Calculated properties

* Ge–O bond cleavage in GeH(GeH3)2–OH (germanium cluster model) by H3PO4 in aqueous solution, 3 further explicit waters, etchant at 1 mol/L, associative path: ωB97M-V/C-PCM//B3LYP-D4 (remark: this method missed its lab check; rough, as its top isn't a saddle) Gibbs energy barrier at 25 °C (largest rise from the reactants or any minimum reached first) 72.0 kJ/mol, log10 of the Eyring rate per bond in s⁻¹ (25 °C, 1 mol/L of etchant) 0.2
* Zr-O bond cleavage in Zr(OH)3-OZr(OH)3 by (COOH)2(aq), with Zr(OH)3-OZr(OH)3 as a model cluster for ZrO2, 3 further explicit waters, etchant at 1 mol/L, an alternative to the lowest path found, a path on which the metal first binds the new group: PBE0-D3(BJ)/SMD//B3LYP-D4 (remark: this method missed its lab check; the vibrations don't confirm a saddle; the metal has fewer neighbors than in many solids, so may react far more easily than its film; the metal may hold too few waters; ωB97M-V's barriers on metals are below measured ones; forms with a further bridge, which can be much lower, were left out) Gibbs energy barrier at 25 °C (largest rise from the reactants or any minimum reached first) 45.4 kJ/mol
* cleavage of the Hf–O bond by H3PO4 in water for the Hf(OH)2F-OHf(OH)3 cluster model of HfO2, 3 further explicit waters, etchant at 1 mol/L, an alternative to the lowest path found, a path on which the metal first binds the new group: ωB97M-V/C-PCM//B3LYP-D4 (remark: this method missed its lab check; the metal has fewer neighbors than in many solids, so may react far more easily than its film; the metal may hold too few waters; ωB97M-V's barriers on metals are below measured ones; forms with a further bridge, which can be much lower, were left out) Gibbs energy barrier at 25 °C (largest rise from the reactants or any minimum reached first) 78.8 kJ/mol
* H3PO4-mediated Si–O bond breaking with H3O⁺ participation in the oxidized-SiGe model compound Si(OH)3-OGe(OH)3 in water, 3 further explicit waters, etchant at 1 mol/L, its parts already together, an alternative to the lowest path found, associative path: r²SCAN-D4/SMD//B3LYP-D4 (remark: this method missed its lab check) Gibbs energy barrier at 25 °C (largest rise from the reactants or any minimum reached first) 54.0 kJ/mol
* the aqueous cleavage of the Si-O bond of Si(OH)3-OH by H3PO4, 2 further explicit waters, etchant at 1 mol/L, an alternative to the lowest path found, associative path: ωB97M-V/SMD//B3LYP-D4 (remark: this method missed its lab check) Gibbs energy barrier at 25 °C (largest rise from the reactants or any minimum reached first) 55.5 kJ/mol
* aqueous oxidation of the Si-Si bond of SiH(OSiH3)(SiH3)-SiH3 (a cluster model of silicon's native oxide) by H2SO5, 3 further explicit waters, etchant at 1 mol/L, its parts already together, multistep oxidation: PBE0-D3(BJ)/SMD//B3LYP-D4 (remark: this method missed its lab check) Gibbs energy barrier at 25 °C (largest rise from the reactants or any minimum reached first) 103.6 kJ/mol, log10 of the Eyring rate per bond in s⁻¹ (25 °C, 1 mol/L of preassociated etchant) -5.4
* the aqueous cleavage of the Si-O bond of Si(CH2CH2CF3)(CH3)2-OSiH3 (a cluster model of a silylated oxide or low-k film) by water, 3 further explicit waters, in pure water, associative path: ωB97M-V/SMD//B3LYP-D4 (remark: this method missed its lab check) Gibbs energy barrier at 25 °C (largest rise from the reactants or any minimum reached first) 146.1 kJ/mol, log10 of the Eyring rate per bond in s⁻¹ (25 °C, in pure water) -12.8
* Si–N bond-breaking reaction of Si(NH2)(OH)2-NH2 (a cluster representing silicon nitride) with F⁻ and NH4⁺ in water, 3 further explicit waters, etchant at 1 mol/L, its parts already together, an alternative to the lowest path found, associative path: DLPNO-CCSD(T)/CBS//B3LYP-D4 plus ωB97M-V/SMD solvation (remark: this method missed its lab check; ωB97M-V's Si-N barriers are far below those from measured etch rates) Gibbs energy barrier at 25 °C (largest rise from the reactants or any minimum reached first) 56.2 kJ/mol